DFT results

compound  space group  system  method  result
Al₂Ti₂O₇  No. 15  +2.25% [001] uniaxial strain  r2SCAN meta-GGA  mean atomic volume 12.2 Å3/atom
Ta₅Nb₃  No. 229  -  PET-OMat-S (machine-learned potential)  bulk elastic modulus 179 GPa
MnNi₇  No. 225  external pressure of 4 GPa  DFT (PBEsol)  mean atomic volume 10.4 Å3/atom
U₂Nb  No. 191  -  LDA+SOC  calculated energy band gap 0.00 eV
SrMoPO₂  No. 123  external pressure of 8 GPa  PBEsol+DMFT  highest long-lived on-site d-electron moment in the paramagnetic (PM) phase 0.166 μB; largest instantaneous d-shell moment m_inst 1.708 μB; quasiparticle mass enhancement 1.134
ZnAl₂GeO₆  No. 187  -  MS2  D(E) averaged from about 0.2 eV below to about 0.2 eV above E_F 0.073 states/eV per atom
Cs4Ca2Cl4IBr3  Amm2  -1% uniaxial strain along [010]  HSE06 hybrid DFT  cell parameter a 7.747 angstrom; b-axis lattice constant 7.643 angstrom; unit-cell edge length c 18.59 angstrom; ρ_calc 3.379 g cm⁻³; mean nearest-neighbour (NN) spacing 3.078 angstrom; min. Cl–1NN distance 2.717 angstrom
Pd₂Te₃  No. 166  -  r2SCAN meta-GGA  D(E) averaged from about 0.2 eV below to about 0.2 eV above E_F 0.352 states/eV per atom